With DFT (PBEsol), we obtain for RbSnP (space group P3m1, #156) (remark: doubtful) an average ε∞ of 9.502 and an orientationally averaged refractive index in the long-wavelength limit of 3.083.
With r2SCAN+D4, we obtain for Ca2CdZn3Te6 (space group P3m1, #156) an average ε∞ of 6.356 and an orientationally averaged refractive index in the long-wavelength limit of 2.521.
With DFT (PBEsol), we obtain for MgCdZn2Se4 (space group R3m) (on the lattice of MgCdZn2S4) (remark: doubtful) an average ε∞ of 6.684 and an orientationally averaged refractive index in the long-wavelength limit of 2.585.
Calculations on Sr6Te2S3Se (space group C2, #5) with r2SCAN+D4 yield an average ε∞ of 4.745 and an orientationally averaged refractive index in the long-wavelength limit of 2.178.
Calculations on SrCa4O5 (space group C2/m, #12) with r2SCAN+D4 yield an average ε∞ of 3.528 and an orientationally averaged refractive index in the long-wavelength limit of 1.878.
Calculations on Mg2SeTe (space group P4/mmm, #123) with DFT (PBEsol) (remark: doubtful) yield an average ε∞ of 7.815 and an orientationally averaged refractive index in the long-wavelength limit of 2.796.
Calculations on MgZn4Se4Te (space group Imm2, #44) with DFT (PBEsol) (remark: doubtful) yield an average ε∞ of 7.181 and an orientationally averaged refractive index in the long-wavelength limit of 2.680.
Calculations on MgZn5O6 (space group P3m1) with N12 yield an average ε∞ of 3.941 and an orientationally averaged refractive index in the long-wavelength limit of 1.985.
With DFT (PBEsol), we obtain for Li2ThSnSe4 (space group P2/m, #10) (-1% biaxial strain in the (001) plane) (remark: doubtful) an average ε∞ of 9.444 and an orientationally averaged refractive index in the long-wavelength limit of 3.073.
Calculations on CaGaAlSe2S2 (space group P21, #4) with DFT (PBEsol) (remark: doubtful) yield an average ε∞ of 5.718 and an orientationally averaged refractive index in the long-wavelength limit of 2.391.
Calculations on Cs2MgI4 (space group I4/mmm, #139) with AK13 yield an average ε∞ of 2.805, an orientationally averaged refractive index in the long-wavelength limit of 1.675 and an optical anisotropy Δn (ne − no) of -0.021.
Calculations on Cs2CaCl4 (space group I4/mmm, #139) with r2SCAN+D3(BJ) yield an average ε∞ of 2.491, an orientationally averaged refractive index in the long-wavelength limit of 1.578 and an optical anisotropy Δn (ne − no) of 0.002.